Computed values

According to DFT-PBE, trigonal PdCuIn (P3m1) (lattice fixed to that of AgCuIn) has a calculated bandgap energy of 0.00 eV.